r2SCAN+U run on Mn2CrV3(PO4)6 in P1 finished: electrons per atom (filled shells, Mn 3d) = 5.1, band centre from the valence band top (filled shells, Mn 3d) = -3.20 eV, electrons per atom (filled shells, Cr 3d) = 4.0, band centre from the valence band top (filled shells, Cr 3d) = -3.22 eV, electrons per atom (filled shells, V 3d) = 3.0, band centre from the valence band top (filled shells, V 3d) = -3.83 eV